Tutton's salt Tl₂Co(SO₄)₂·6H₂O by r2SCAN+U → site-resolved magnetic moment (Co) 2.64 Bohr magnetons
MgNbNi₄ [No. 216] by DFT-r2SCAN → site-resolved magnetic moment (Ni) 0.14 Bohr magnetons
YCoAsH [No. 129] by DFT-r2SCAN → site-resolved magnetic moment (Co) 0.84 Bohr magnetons
Na₂CaNpO₄ [No. 10] by r2SCAN+U → site-resolved magnetic moment (Np) 2.57 Bohr magnetons
Rh₂IrPt₆ [No. 2] by DFT-r2SCAN → site-resolved magnetic moment (Rh) 0.94 Bohr magnetons, site-resolved magnetic moment (Ir) 0.56 Bohr magnetons
Y₂Fe₁₅Al₂ [No. 166] by DFT-r2SCAN → site-resolved magnetic moment (Y) -0.38 Bohr magnetons, site-resolved magnetic moment (Al) -0.14 Bohr magnetons
Ta2Fe3Co [P63/mmc] by DFT-r2SCAN → site-resolved magnetic moment (Ta) -0.18 Bohr magnetons, site-resolved magnetic moment (Fe) 2.48 Bohr magnetons, site-resolved magnetic moment (Co) 1.76 Bohr magnetons
FeNbF₆ [No. 2] by r2SCAN+U → site-resolved magnetic moment (Fe) 3.46 Bohr magnetons, site-resolved magnetic moment (Nb) -0.48 Bohr magnetons
Tl₂Cr₂TiSe₆ [No. 12] by r2SCAN+rVV10 → site-resolved magnetic moment (Cr) 2.90 Bohr magnetons, site-resolved magnetic moment (Ti) 0.10 Bohr magnetons
RbZnPuTe3 [Cmcm] by r2SCAN+rVV10 → site-resolved magnetic moment (Pu) 4.97 Bohr magnetons
CrAl₇ [No. 225] by DFT-r2SCAN → site-resolved magnetic moment (Cr) 3.24 Bohr magnetons
Ti₅Ta₄Nb₂ [No. 2] by DFT-r2SCAN → site-resolved magnetic moment (Nb) -0.05 Bohr magnetons
Na₁₆Ba₆N [No. 229] by DFT-r2SCAN → site-resolved magnetic moment (Ba) 0.06 Bohr magnetons
HfCrAs [No. 189] by DFT-r2SCAN → site-resolved magnetic moment (Hf) -0.23 Bohr magnetons, site-resolved magnetic moment (Cr) 2.70 Bohr magnetons
Mn₃Ta₂Se₈ [No. 55] by DFT-r2SCAN → site-resolved magnetic moment (Ta) -0.31 Bohr magnetons
RbMnP₂S₇ [No. 5] by r2SCAN+rVV10 → site-resolved magnetic moment (Mn) 3.68 Bohr magnetons
Rb4CrBr6 [P4/mnc] by r2SCAN+U+rVV10 → site-resolved magnetic moment (Cr) 3.58 Bohr magnetons
RbPuMo₂O₈ [No. 164] by r2SCAN+U → site-resolved magnetic moment (Pu) 4.37 Bohr magnetons
NiCoCr₄S₈ [No. 216] by DFT-r2SCAN → site-resolved magnetic moment (Ni) -1.33 Bohr magnetons, site-resolved magnetic moment (Co) -2.28 Bohr magnetons, site-resolved magnetic moment (Cr) 2.67 Bohr magnetons
AcNpO₄ [No. 15] by r2SCAN+U → site-resolved magnetic moment (Np) 1.81 Bohr magnetons
Mn₂FeNi [No. 119] by DFT-r2SCAN → site-resolved magnetic moment (Fe) 2.66 Bohr magnetons, site-resolved magnetic moment (Ni) 0.46 Bohr magnetons
CaEu₂MoO₆ [No. 14] by DFT-r2SCAN → site-resolved magnetic moment (Eu) 6.46 Bohr magnetons, site-resolved magnetic moment (Mo) 0.38 Bohr magnetons
Sc₅Zr [No. 8] by DFT-r2SCAN → site-resolved magnetic moment (Zr) -0.11 Bohr magnetons
PaMo₆S₈ [No. 148] by DFT-r2SCAN → site-resolved magnetic moment (Pa) 0.92 Bohr magnetons